DFT results

| crystal | space group | theory | result |
|---|---|---|---|
| Pt4CuSn | C2/m | r²SCAN | elastic constant (C46) -14.9 GPa |
| MnAs4S7 | C2/m | r2SCAN+rVV10 | elastic constant (C11) 86.4 GPa; elastic constant (C12) 37.7 GPa; elastic constant (C13) 11.4 GPa; elastic constant (C22) 124 GPa; elastic constant (C23) 14.1 GPa; elastic constant (C33) 38.4 GPa |